First-principles data

H/Si(100)-(2×1) (1 H on each dimer atom), ordered monolayer of the alkene C13H26 (Si-H* + R-CH=CH2 → Si-CH2CH2R*, R = undecyl), 3.38 × 10¹⁴ molecules/cm², 2 per cell by rev-vdW-DF2 (remark: this kind of calculation missed its lab check) => monolayer thickness (top atom of the uncoated surface to top atom of the molecules, excluding H) 10.7 Å
clean Co(0001), ordered monolayer of the phosphonic acid C6H7O3P (R-PO(OH)2 → RPO3* + H2, R = phenyl), 3.81 × 10¹⁴ molecules/cm², 2 per cell by rev-vdW-DF2 (remark: this kind of calculation missed its lab check) => monolayer thickness (top atom of the uncoated surface to top atom of the molecules, excluding H) 6.9 Å
clean Cu(111), ordered monolayer of the alkyne C6H10 (R-C≡CH → RCC* + ½ H2, R = butyl), 5.21 × 10¹⁴ molecules/cm², 2 per cell by rev-vdW-DF2 (remark: this kind of calculation missed its lab check) => monolayer thickness (top atom of the uncoated surface to top atom of the molecules, excluding H) 6.7 Å
bare anatase TiO2(101), ordered monolayer of the phosphonic acid C18H39O3P (R-PO(OH)2 → RPO3H* + H*, R = octadecyl, H* on a surface anion), 3.45 molecules per nm², 2 per cell by rev-vdW-DF2 (remark: this kind of calculation missed its lab check) => monolayer thickness (top atom of the uncoated surface to top atom of the molecules, excluding H) 16.7 Å